{"compound": "tetragonal Pd₃PtCu₄", "space_group": "P4/mmm", "method": "r2SCAN", "real part ε_1 of the complex permittivity for 633 nm light": -8.4, "imaginary part of the relative permittivity at 633 nm": 16}
{"compound": "rhombohedral cerium(III) oxyfluoride", "method": "r2SCAN+U", "magnetic moment at the Ce site [μ_B]": 0.94}
{"compound": "orthorhombic La₃Au₂Zn₉", "space_group": "Immm", "method": "r2SCAN", "perceptual lightness L*": 84, "CIE a*": 1, "CIE 1976 b* coordinate": 1, "CIE 1976 a,b chroma": 1}
{"compound": "Li4Hg3Bi", "space_group": "I4/mmm", "method": "r2SCAN", "ħω_p [eV]": 5.17, "rms Fermi velocity ⟨v_F²⟩^(1/2) [×10⁵ m/s]": 8.05, "product of electrical resistivity ρ and carrier mean free path λ [×10⁻¹⁶ Ω m²]": 16.5, "ħω_p,min [eV]": 2.66, "highest plasma frequency ω_p in any direction [eV]": 6.05, "ρλ product along the best axis [×10⁻¹⁶ Ω m²]": 12.2}